{"compound": "CH₃N(CH)CH₃ on Al/Ni-terminated NiAl(110)", "method": "rev-vdW-DF2", "remark": "this method missed its lab check", "ΔEf (vs. CH₄(g), NH₃(g), H₂(g)) [eV]": 2.92}
{"compound": "AlCl₂* on Al-terminated θ-CuAl₂(001)", "method": "r2SCAN+rVV10//rev-vdW-DF2", "remark": "the same calculation in rev-vdW-DF2 missed its lab check", "formation energy with Al(s), HCl(g) and H₂(g) as reference states [eV]": -3.22}
{"compound": "MoO(NH₂)(OH) on β-Mo₂N(001) with both Mo and N atoms in the terminating layer", "method": "rev-vdW-DF2", "remark": "this method missed its lab check", "reaction energy to form it from solid molybdenum and gaseous NH₃, H₂O and H₂ [eV]": -2.94}
{"compound": "CH2CH adsorbed on Si-terminated NiSi2(111)", "method": "RPBE//rev-vdW-DF2", "remark": "the same calculation in rev-vdW-DF2 missed its lab check", "formation energy w.r.t. CH₄(g) + H₂(g) [eV]": 2.42}
{"compound": "CH₃N(C)CHCH₂N(CH₂)CH₂ on Al/Co-terminated CoAl(110)", "method": "RPBE//rev-vdW-DF2", "remark": "the same calculation in rev-vdW-DF2 missed its lab check", "ΔEf (vs. CH₄(g), NH₃(g), H₂(g)) [eV]": 9.27}
{"compound": "interstitial O in amorphous Ga-Zn oxide (Ga:Zn = 5:1)", "system": "at a site where it rests at charge 0 as a peroxide ion, with O bonded to Ga at 1.87 Å, and O bonded to Ga at 1.87 Å, Ga at 2.11 Å, Fermi level at the conduction band minimum, against ½O2", "method": "HISS", "remark": "a learned potential made the glass; not checked against measurements, and a related check on crystals missed; one site in one model", "charged-state formation energy (q = 0) [eV]": 1.18}
{"compound": "CH3N adsorbed on N/Ti-terminated TiN(100)", "method": "optB88-vdW//rev-vdW-DF2", "remark": "the same calculation in rev-vdW-DF2 missed its lab check", "ΔEf (vs. CH₄(g), NH₃(g), H₂(g)) [eV]": 1.13}
{"compound": "substitutional F at the O site in amorphous InGaZnO₄ quenched at 270 K/ps", "system": "at an O site originally bonded to Ga at 1.84 Å, Zn at 2.05 Å, In at 2.14 Å, Zn at 2.18 Å, Fermi level at the conduction band minimum, against ½F2 and ½O2", "method": "HSE06 (relaxed in HSE06)", "remark": "a learned potential made the glass; not checked against measurements; one site in one model", "charged-state formation energy (q = +1) [eV]": -0.35, "charged-state formation energy (q = -1) [eV]": 1.16}
{"compound": "Cl_O defect in a-Ga-Zn-O (Ga/Zn = 1/1)", "system": "at an O site originally bonded to Ga at 1.83 Å, Ga at 1.88 Å, Zn at 1.99 Å, Fermi level at the conduction band minimum, against ½Cl2 and ½O2", "method": "HISS", "remark": "a learned potential made the glass; not checked against measurements; one site in one model", "charged-state formation energy (q = -1) [eV]": 2.63}
{"compound": "CH₃CNHCH₃ on Ni/Si-terminated NiSi(111)", "method": "optB88-vdW//rev-vdW-DF2", "remark": "the same calculation in rev-vdW-DF2 missed its lab check", "ΔEf (vs. CH₄(g), NH₃(g), H₂(g)) [eV]": 1.61}
{"compound": "CCHCH2CCCHCHC adsorbed on Rh(211)", "method": "r2SCAN+rVV10//rev-vdW-DF2", "remark": "the same calculation in rev-vdW-DF2 missed its lab check; the slab's lower magnetic state isn't used", "formation energy w.r.t. CH₄(g) + H₂(g) [eV]": 7.98}
{"compound": "interstitial H near the interface of h-BN on monolayer MoS2", "system": "0.5 Å into the h-BN from interface 1, bonded to 1 N at charge +1, bonded to 1 S at charge -1, Fermi level at the VBM of monolayer MoS2, against H2 molecules", "method": "HSE06+D3(BJ)", "remark": "one site in one model; not converged with the cell's size; not checked against measurements", "ΔHf (q = +1) [eV]": -0.73}
{"compound": "CH2CH adsorbed on Si-terminated Mo5Si3(110)", "method": "rev-vdW-DF2", "remark": "this method missed its lab check", "formation energy w.r.t. CH₄(g) + H₂(g) [eV]": 1.62}
{"compound": "O vacancy in the vicinity of the a-In₃GaZn₂O₈/a-HfO₂ interface", "system": "2.8 Å into the amorphous In3GaZn2O8 from interface 2, at a site bonded to 3 In + 1 Zn, Fermi level at the VBM of amorphous In3GaZn2O8, against O2 molecules", "method": "r2SCAN", "remark": "one site in one model; a lower structure may be missing; not checked against measurements", "ΔHf (q = +2) [eV]": 1.51}
{"compound": "CH₃CO on CO/Ir(111) at a precoverage of 7.8 CO/nm²", "system": "1.03 nm² cell", "method": "optB88-vdW//rev-vdW-DF2", "remark": "the same calculation in rev-vdW-DF2 missed its lab check on clean surfaces; the layer rearranges into a higher form than its reference, and a lower one may exist", "ΔEf (vs. CH₄(g), H₂O(g), H₂(g)) [eV]": 1.65, "adsorption energy relative to that on the clean surface (positive = destabilized) [eV]": 0.42}
{"compound": "CH₂OH* on Ru(0001)", "method": "r2SCAN+rVV10//rev-vdW-DF2", "remark": "the same calculation in rev-vdW-DF2 missed its lab check", "ΔEf (vs. CH₄(g), H₂O(g), H₂(g)) [eV]": 0.74}